First-principles data

Compound	System	Functional	Remark	Result
clean Ru(0001)	reaction SiMe3(NHSiMe3) → Si2C5H16N* + CH3* (SiMe3(NHSiMe3) = hexamethyldisilazane), 1.01 nm² cell	RPBE//r2SCAN+rVV10	not checked against measurements	adsorbed-product state energy with respect to the isolated reactants (with annealing of the surface) 0.30 eV
elementary step MoO(OH)Cl2* + H* → MoOCl2* + H2O* on Mo(321)	-	r2SCAN+rVV10//rev-vdW-DF2	this method puts whole depositions too far uphill	ΔrE for separately adsorbed species 1.45 eV